First-principles data

Crystal	Case	Method	Remark	Core-level N 1s binding-energy shift (relative to N bonded to 2 C and Zr in gaseous Zr(NMe2)4) [eV]
α-cristobalite SiO2 (101) with silanol number αOH = 4.9 nm⁻² (single silanols)	N atom (in C4H14N3Zr; bonded to 2 C and Zr; one of 2 alike) of the adsorbed product of the step O-Zr(NMe2)3* + NH3 → O-Zr(NH2)(NMe2)2* + HNMe2 (earlier: Zr(NMe2)4 binds at O-H and loses NMe2 as HNMe2), coverage 0.61 per nm²	PBEsol ΔSCF on r²SCAN+rVV10 geometries	not checked against measurements; the product may have lower forms	0.18